DFT results

compound & symmetry & case & method & remark & substitutional energy [eV] \\
\hline
Hf2Ta2CN3 & P-3m1, No. 164 & substitutional vanadium impurity at the Ta site, 1 in 8 & MACE-MPA-0 (machine-learned potential) & - & 0.54 \\
Pb6STe5 & P-1 & Na substituting for Pb (next to 1 S and 5 Te), 1 in 12 & r2SCAN+SOC & doubtful: it includes the strain energy of another functional's geometry & -0.87 \\
Mg3Nb6O11 & P-3m1 & Br substituting for O (next to 1 Mg and 3 Nb), 1 in 22 & DFT-PBEsol & - & 3.73 \\
BaCa2MgSe4 & Cmcm & I substituting for Se (next to 4 Ca), 1 in 16 & hybrid DFT (HSE06) & doubtful: it includes the strain energy of another functional's geometry & 1.51 \\